At the transition-state theory on optB88-vdW//r²SCAN+rVV10 level, tris(tert-butoxy)(hydroxy)silane adsorbed on a full inhibitor layer of butanethiol (bound by BuSH → C4H9S* + ½ H2; 5.9 per nm²) on bare Mo(110) slab (at a gas pressure of 10 Pa, in a 1.54 nm² simulation cell) (remark: not checked against measurements; with estimated vibrations) shows a log10 of the equilibrium fractional coverage by the intact molecule, ignoring reactions (250 °C) of -8.0.
According to transition-state theory on r²SCAN+rVV10, trichloro(cyclopentadienyl)hafnium adsorbed on a full inhibitor layer of acetic acid (bound by AcOH → C2H3O2* + ½ H2; 6.7 per nm²), less one molecule per cell, on bare Cu(111) slab (at a gas pressure of 10 Pa, in a 1.48 nm² simulation cell) (remark: not checked against measurements; the adsorbed precursor has a lower state, perhaps behind a barrier; with estimated vibrations) has a log10 of the equilibrium fractional coverage by the intact molecule, ignoring reactions (250 °C) of -10.0.
According to transition-state theory on optB88-vdW//r²SCAN+rVV10, (cyclopentadienyl)tris(dimethylamido)hafnium adsorbed on a full inhibitor layer of (dimethylamino)trimethylsilane (bound by SiMe3(NMe2) → SiC5H14N* + ½ H2; 1.9 per nm²) on bare Ru(0001) (1.57 nm² cell, gas at 10 Pa) (remark: not checked against measurements; with estimated vibrations) has a log10 of the equilibrium fractional coverage by the intact molecule, ignoring reactions (250 °C) of -7.2.
According to transition-state theory on ωB97M-V//r²SCAN+rVV10, tris(cyclopentadienyl)lanthanum adsorbed on a full inhibitor layer of aniline (bound by aniline + OH* → C6H6N* + H2O; 4.2 per nm²), less one molecule per cell, on amorphous HfO2 with 6.7 OH per nm² (1.19 nm² cell, gas at 10 Pa) (remark: not checked against measurements; one patch of a glass that a learned potential made; with estimated vibrations) has a log10 of the equilibrium fractional coverage by the intact molecule, ignoring reactions (250 °C) of -2.8.
According to transition-state theory on optB88-vdW//r²SCAN+rVV10, tricarbonyl(trimethylenemethane)ruthenium adsorbed on a full inhibitor layer of (dimethylamino)trimethylsilane (bound by SiMe3(NMe2) + H* → SiC3H9* + C2H7N; 2.5 per nm²) on (101) surface of α-cristobalite SiO2 with 4.9 single Si-OH groups per nm² (at a gas pressure of 10 Pa, in a 1.63 nm² simulation cell) (remark: not checked against measurements; with estimated vibrations) has a log10 of the equilibrium fractional coverage by the intact molecule, ignoring reactions (250 °C) of -8.5.
According to transition-state theory on rev-vdW-DF2//r²SCAN+rVV10, bis(ethylbenzene)molybdenum adsorbed on amorphous MoO3 with an OH density of 4.1 nm⁻², as a model of native Mo oxide (at a gas pressure of 10 Pa, in a 1.46 nm² simulation cell) (remark: not checked against measurements; one patch of a glass that a learned potential made) has a log10 of the equilibrium fractional coverage by the intact molecule, ignoring reactions (250 °C) of 0.0.
At the transition-state theory on r²SCAN+rVV10 level, SiH3Cl adsorbed on Cl-terminated Si0.5Ge0.5(100)-(2×1) (one Cl per dimer atom) (at a gas pressure of 10 Pa, in a 1.22 nm² simulation cell) (remark: not checked against measurements; one random arrangement of the alloy) shows a log10 of the equilibrium fractional coverage by the intact molecule, ignoring reactions (250 °C) of -9.4.
According to transition-state theory on HSE06-D3(BJ)//r²SCAN+rVV10, tricarbonyl(2,3-dimethylbutadiene)ruthenium adsorbed on β-Si3N4(0001) terminated with 6.0 Cl/nm² and 6.0 NH/nm² (at a gas pressure of 10 Pa, in a 1.50 nm² simulation cell) (remark: not checked against measurements) has a log10 of the equilibrium fractional coverage by the intact molecule, ignoring reactions (250 °C) of -9.6.
At the transition-state theory on optB88-vdW//r²SCAN+rVV10 level, MoCl5 adsorbed on a full inhibitor layer of aniline (bound by aniline → C6H6N* + ½ H2; 3.0 per nm²), less one molecule per cell, on bare Rh(111) slab (at a gas pressure of 10 Pa, in a 0.99 nm² simulation cell) (remark: not checked against measurements; its electronic state is in doubt; r2SCAN+rVV10's magnetism here may be an artefact; with estimated vibrations) shows a log10 of the equilibrium fractional coverage by the intact molecule, ignoring reactions (400 °C) of 0.0.
According to transition-state theory on optB88-vdW//r²SCAN+rVV10, TiBr4 adsorbed on a full inhibitor layer of butanethiol (bound by BuSH → C4H9S* + ½ H2; 5.6 per nm²) on bare TiN(100) (1.78 nm² cell, gas at 10 Pa) (remark: not checked against measurements; the reference layer relaxed to a lower form; with estimated vibrations) has a log10 of the equilibrium fractional coverage by the intact molecule, ignoring reactions (400 °C) of -10.0.
At the transition-state theory on HSE06-D3(BJ)//r²SCAN+rVV10 level, MoCl5 adsorbed on a full inhibitor layer of 3-hexyne (bound by hexyne + H* → C6H11*; 2.7 per nm²) on amorphous WO3, OH coverage 4.1 nm⁻² (native WOx model) (at a gas pressure of 10 Pa, in a 1.46 nm² simulation cell) (remark: not checked against measurements; one patch of a glass that a learned potential made; with estimated vibrations) shows a log10 of the equilibrium fractional coverage by the intact molecule, ignoring reactions (400 °C) of -7.1.
At the transition-state theory on ωB97M-V//r²SCAN+rVV10 level, (cyclopentadienyl)indium adsorbed on a full inhibitor layer of (dimethylamino)trimethylsilane (bound by SiMe3(NMe2) + H* → SiC3H9* + C2H7N; 2.7 per nm²) on amorphous Al2O3 with 7.2 OH per nm² (1.11 nm² cell, gas at 10 Pa) (remark: not checked against measurements; one patch of a glass that a learned potential made; the slab has a lower form; with estimated vibrations) shows a log10 of the equilibrium fractional coverage by the intact molecule, ignoring reactions (250 °C) of -5.8.
According to transition-state theory on r²SCAN+rVV10, methoxo(methyl)bis(methylcyclopentadienyl)hafnium adsorbed on a full inhibitor layer of butanethiol (bound by BuSH → C4H9S* + ½ H2; 6.1 per nm²) on bare W(110) slab (at a gas pressure of 10 Pa, in a 1.48 nm² simulation cell) (remark: not checked against measurements; with estimated vibrations) has a log10 of the equilibrium fractional coverage by the intact molecule, ignoring reactions (250 °C) of -10.3.
At the transition-state theory on optB88-vdW//r²SCAN+rVV10 level, H2O adsorbed on a full inhibitor layer of butanal (bound by butanal → C4H7O* + H*; 3.8 per nm²) on clean (001) surface of C54-type TiSi2 (at a gas pressure of 10 Pa, in a 1.57 nm² simulation cell) (remark: r2SCAN+rVV10 missed its lab check on layers' densities and losses; the slab has a lower form) shows a log10 of the equilibrium fractional coverage by the intact molecule, ignoring reactions (250 °C) of -5.6.
At the transition-state theory on rev-vdW-DF2//r²SCAN+rVV10 level, (cyclopentadienyl)tris(dimethylamido)hafnium adsorbed on clean NiSi(010) (Pnma setting, b the shortest axis) (at a gas pressure of 10 Pa, in a 1.13 nm² simulation cell) (remark: not checked against measurements; the slab has a lower form) shows a log10 of the equilibrium fractional coverage by the intact molecule, ignoring reactions (250 °C) of -1.4.
According to transition-state theory on r²SCAN+rVV10, RuO4 adsorbed on 4H-SiC(0001), with one H on each top Si atom (0.98 nm² cell, gas at 10 Pa) (remark: not checked against measurements; on the hexagonally stacked one of this polytype's two terraces) has a log10 of the equilibrium fractional coverage by the intact molecule, ignoring reactions (250 °C) of -8.9.